Computed values

According to r2SCAN, a Ga atom (bonded to 4 O; 3.94 Å from the defect) at an O vacancy with one H 2.5 Å away (charge -1; as H on metal; the missing O was bonded to 2 Ga and 1 Zn; the metals nearest to the vacant site are Ga at 1.4 Å, Zn at 1.6 Å, Ga at 2.9 Å, Ga at 3.4 Å and Zn at 3.4 Å) in a-In–Ga–Zn–O with cation ratio In:Ga:Zn = 2:3:1 (remark: such values missed their lab check; a learned potential made the glass; metals trap two of the electrons, and in HSE06 such forms are almost never as stable as charge +1; the sign means little, as η is near 1) has a C_Q(⁷¹Ga) of -7.6 MHz and an asymmetry parameter of the nuclear quadrupole interaction of 0.96. At the G0W0 from r2SCAN + r2SCAN relaxation energies level, Be on the Sn site (Be_Sn) in rutile SnO2 (space group P42/mnm, #136) (remark: the host's gap may be too narrow; the carriers probably lie mostly on the host's atoms; not converged with the cell's size; not checked against measurements) shows a charge-state transition level (+/2+) referenced to the VBM of 1.11 eV. At the rev-vdW-DF2 level, the band of the Ga-O stretch of OH bonded to Ga (one mode per cell) at the reacting site after the step O-MoO2Cl* + H2O → O-MoO2(OH)* + HCl (earlier: MoO2Cl2 binds at O-H and loses Cl as HCl) on amorphous InGaZnO4 with 6.9 OH per nm² (1.2 nm² cell) (remark: one small patch, and a learned potential made the glass; the product may have lower forms) shows an avg. bond length (stretching bonds) of 1.878 Å. According to r2SCAN+rVV10, the band of the C-H stretch of CH2 bonded to C and N (mixed with the antisymmetric C-H stretch of CH2 bonded to two C; the highest in wavenumber of 3 such; one mode per cell) at the reacting site after the step O-H* + SiMe3(NC4H8) → O-SiMe2(NC4H8)* + CH4 on (101)-oriented alpha-cristobalite SiO2 with 4.9 Q3 Si-OH surface sites per nm² (computational cell 1.6 nm² in area) (remark: not checked against measurements; the product may have lower forms) has an infrared band strength per cell for out-of-plane polarisation of 7.7 km/mol. According to TASK, Hf_Mo near the amorphous HfO2/MoS2 monolayer heterointerface (in monolayer MoS2, 3.0 Å from interface 2, coordinated by 6 S) (remark: one site in one model; shallow levels aren't counted; a broken-symmetry spin state) has a lowest-energy charge state when the Fermi level lies at the monolayer MoS2 valence-band edge of 1 e and an energetically favored charge state for a Fermi energy at the bottom of the conduction band of single-layer MoS2 of -2 e. At the HSE06 ΔSCF on r2SCAN+rVV10 geometries level, a Cl atom (bonded to 2 Zn of the surface; Cl-surface Zn 2.25 to 2.47 Å) of the adsorbed product of the step TiCl3* → TiCl2* + Cl* (earlier: TiCl4 dissociates at its bond to Cl) on clean wurtzite ZnO(10-10) (coverage 0.75 × 10¹⁴ cm⁻²) (remark: its lab check passed, but had no case like this; the product may have lower forms) shows a Cl 2p3/2 BE (vs. E_vac of the adsorbate-free surface, one-point calibration to experiment) of 204.56 eV. According to LDA on r2SCAN+rVV10 geometries, a shorted capacitor of polar (Pca21) HfO2 (001) between W(110) electrodes (8 cation planes thick, bcc W strained to fit the film, abrupt single-domain model, polarization counted from cubic fluorite, polarized from bottom to top, with one O moved from the film's outermost layer into the electrode at the bottom interface, one per 79 Å², neutral cell) (remark: the same calculation in r2SCAN+rVV10 missed its lab check) has an energy to transfer that O atom into the electrode of 3.04 eV. According to HSE06 on r2SCAN geometries, an In atom (bonded to 5 O; 3.66 Å from the defect) at an O vacancy with one H 3.7 Å away (charge -1; as H on metal; the missing O was bonded to 3 In; the metals nearest to the vacant site are In at 1.9 Å, In at 2.0 Å, In at 2.4 Å, In at 2.7 Å and Zn at 4.0 Å) in In-Zn-O in the amorphous phase (In:Zn at. ratio 5:1) (remark: such values missed their lab check, which had only other elements; a learned potential made the glass; the structure isn't a minimum in HSE06; it may ionize in a larger cell; metals trap two of the electrons, and in HSE06 such forms are almost never as stable as charge +1) has a quadrupole coupling constant C_Q of ¹¹⁵In of -232 MHz. According to harmonic transition-state theory on r2SCAN+rVV10//rev-vdW-DF2, the dissociation step *RhCl(PF3)2 → *RhCl(PF3) + *PF3 on the (100) facet of Rh (remark: the same calculation in rev-vdW-DF2 missed its lab check on barriers; a bond is so stretched that an adsorbate may be little more than its pieces; it probably has a faster way to split) has a log10(kf/s⁻¹) at 200 °C of 11.3, a log10(kf/s⁻¹) at 300 °C of 11.4 and a log10(kf/s⁻¹) at 400 °C of 11.5. At the HSE06 level, an O vacancy with added 2 F near the interface of amorphous Al2O3 on amorphous InGaZnO4 (1.5 Å into the amorphous InGaZnO4 from interface 1) (remark: one site in one model; a nearby site is lower; a lower state of another sort isn't counted; a lower structure may be missing; not checked against measurements) shows a F binding energy, positive when bound, referenced to 2 separate F_i 6.3 Å into a-InGaZnO4, EF at the VBM of a-InGaZnO4 of 2.40 eV and a binding energy (positive if bound) relative to 2 separate atoms of interstitial F 6.3 Å into the amorphous InGaZnO4, Fermi level at mid-gap of amorphous InGaZnO4 of 2.40 eV. At the r2SCAN ΔSCF level, a Si–vacancy defect pair (Si_Hf–V_O) in HfSiO4 (space group I41/amd, #141) (charge -2, atom: O with 2 Si at 1.63 to 1.89 Å and 1 Hf at 2.23 Å, 1.9 Å from the defect) (remark: such values missed their lab check) shows an O 1s BE shift vs. pristine crystal of -0.49 eV, an initial-state term of ΔEB(O 1s) (defective minus perfect crystal) of -0.38 eV and a screening contribution to the O 1s binding-energy shift with respect to the pristine crystal of -0.11 eV. At the HSE06-D3//r2SCAN+rVV10 level, CO on the rutile GeO2 (110) surface, bare (molecular adsorbate, areal density 0.93 nm⁻²) (remark: depends on the slab's thickness) shows an Ead (negative values indicate attraction to the surface) of -0.59 eV.